First-principles data

Al2TiO5 in Cmc21; r2SCAN (remark: signs depend on the cell's orientation); second-harmonic coefficient (d31): 3.05 pm/V; second-harmonic coefficient (d33): 0.87 pm/V; second-harmonic coefficient (d32): 0.53 pm/V
rhombohedral tungsten disulfide; r2SCAN (remark: signs depend on the cell's orientation); second-harmonic coefficient (d22): -23.1 pm/V; second-harmonic coefficient (d33): -8.02 pm/V; second-harmonic coefficient (d31): -2.51 pm/V
K2Be2Si6O15 in Cmc21; r2SCAN (remark: signs depend on the cell's orientation); second-harmonic coefficient (d32): 0.12 pm/V; second-harmonic coefficient (d31): -0.02 pm/V; second-harmonic coefficient (d33): 0.01 pm/V
wurtz-stannite AgCd2GaSe4 in Pmn21; r2SCAN (remark: signs depend on the cell's orientation); second-harmonic coefficient (d33): -34.6 pm/V; second-harmonic coefficient (d32): 15.3 pm/V; second-harmonic coefficient (d31): 15.2 pm/V